With PBE, we obtain for the (10-11) face of lonsdaleite (carbon) (P63/mmc) (8.7 Å film, hydrogen-capped) an electron affinity χ of 0.84 eV. With PBE, we obtain for rutile-type silica(001) surface (8.1 Å film) an electron affinity χ of 4.41 eV. As measured, SiO2 (amorphous) has an electron affinity of 0.9 eV (298 K). Calculations on C replacing N (C(N)) in a sheet of boron nitride (25% C) with PBE yield an electron affinity χ of 5.15 eV. With PBE, we obtain for alumina(11-20) surface (R-3) (4.8 Å film) an electron affinity χ of 3.40 eV. Experiment gives Al2O3 (amorphous) an electron affinity of 3 eV. Calculations on a sheet of 4H-SnS2 (P63mc) (2 layers) with revPBE+D3(BJ) (remark: doubtful) yield an electron affinity χ of 5.49 eV. Measurements on SnS2 (P-3m1) find an electron affinity of 4.16 eV (single crystal, 300 K, slight surface contamination, possible band bending, XPS and IPES). Calculations on the (110) face of hieratite (potassium hexafluorosilicate) (11.4 Å film) with HSEsol yield an electron affinity χ of 0.97 eV. With r2SCAN, we obtain for a slab cut parallel to the (100) plane of hafnium oxide (about 8 Å thick, with Se for the outermost O) an electron affinity χ of 4.81 eV. With r2SCAN, we obtain for the (11-20) surface of Ba2PCl (R-3m) (11.4 Å film) an electron affinity χ of 2.00 eV. Calculations on a slab cut parallel to the (001) plane of zirconia (about 14 Å thick, with S for the outermost O) with PBE yield an electron affinity χ of 4.63 eV. Calculations on the (100) surface of Ga3PAsSb (Imm2) (4.0 Å film) with PBE yield an electron affinity χ of 3.90 eV. With PBEsol, we obtain for a neutral Se antisite on the Mo site (Se(Mo)) in a sheet of molybdenum diselenide (36-atom cell) an electron affinity χ of 4.73 eV. With HSE06@PBE, we obtain for wurtzite magnesium selenide(10-10) surface (14.6 Å film) an electron affinity χ of 3.31 eV. Calculations on ordered InAs0.5Sb0.5(11-20) surface (P3m1) (6.7 Å film) with PBEsol yield an electron affinity χ of 4.34 eV. With LDA, we obtain for a two-dimensional crystal of tungsten sulfoselenide (C2/m) (3 layers) an electron affinity χ of 4.18 eV. Calculations on SnGe2Te3(010) surface (Cm) (8.5 Å film) with PBE yield an electron affinity χ of 3.96 eV. With PBEsol, we obtain for rock-salt lead sulfide(110) surface (4.2 Å film) an electron affinity χ of 3.15 eV. In the lab, PbS (Fm-3m) shows an electron affinity of 4.6 eV (300 K). With RPBE, we obtain for InAlPAs(010) surface (Cc) (12.2 Å film) an electron affinity χ of 3.94 eV. With LDA, we obtain for ordered Ge0.75Si0.25(10-10) surface (P63mc) (10.2 Å film, hydrogen-capped) an electron affinity χ of 3.81 eV. Calculations on the (100) surface of SnGe (Pmma) (8.6 Å film, hydrogen-capped) with PBEsol yield an electron affinity χ of 3.81 eV. Calculations on a two-dimensional crystal of ordered GaSe0.5S0.5 with PBE yield an electron affinity χ of 4.00 eV. With HSE06@PBE, we obtain for CdZnSeTe(11-20) surface (P3m1) (4.3 Å film) an electron affinity χ of 3.09 eV. Calculations on ordered Sn0.5Si0.5(100) surface (Pmma) (4.3 Å film, hydrogen-capped) with LDA yield an electron affinity χ of 3.83 eV. With LDA, we obtain for hexagonal germanium dioxide(0001) surface (7.5 Å film) an electron affinity χ of 5.55 eV. Calculations on the (010) face of silver tin phosphide Ag3SnP7 (P21/m) (11.0 Å film) with PBEsol yield an electron affinity χ of 4.95 eV.